crystal & symmetry & method & result & experimental value \\
\hline
ordered In$_{0.5}$Al$_{0.5}$N & Pmc2$_{1}$ & r2SCAN & ε$_{inf}$ 5.50; min ω$_{opt}$(Γ) 99 1/cm; highest Γ-point phonon frequency including LO–TO splitting 803 1/cm; average polar-mode frequency ⟨ω⟩ 440 1/cm & - \\
KC3 & P-3m1 & r2SCAN & calculated energy band gap 0.00 eV & KC3 (phase not stated): band gap = 0 eV (a metal, no gap) \\